DFT results

formula & space group & case & theory & remark & result \\
\hline
ErPd2In & Fm-3m & - & TM & - & DOS within ~0.4 eV of E_F 1.451 states/eV per atom; near-E_F spin polarization -64.67 %; largest local spin magnetic moment μ_spin 2.778 μB \\
Ta5Ru6Cu & Immm & - & DFT (r2SCAN) & - & DOS within ~0.4 eV of E_F 0.702 states/eV per atom \\
InAl5Sb6 & Pm & - & PET-MAD-S 1.6 (machine-learned potential) & - & atomic volume 30.4 Å³ per atom \\
ordered Zr0.5Ti1.5NbSb & I4mm & - & WC & doubtful: it includes the strain energy of another functional's geometry & mixing energy relative to Ti2NbSb and Zr2NbSb in the P4/mmm structure 23.80 meV per atom \\
Sc6As5Se & C2/m & - & DFT (r2SCAN) & - & DOS within ~0.4 eV of E_F 0.207 states/eV per atom \\
lithium-intercalated graphite (LiC6) & - & (10-10) slab, 11.2 Å thick film & DFT (LDA) & - & DOS within ~0.2 eV of E_F 0.284 states/eV per atom \\
CaZn2Sb2 & P-3m1 & (10-11) surface, 6.8 Å film & DFT-PBEsol & - & EA 3.81 eV \\
Ba5NbN4F2 & Amm2 & carbon on the nitrogen site (C_N) (4-fold site), sublattice concentration 1/16 & HISS & - & DOS within ~0.4 eV of E_F 0.161 states/eV per atom \\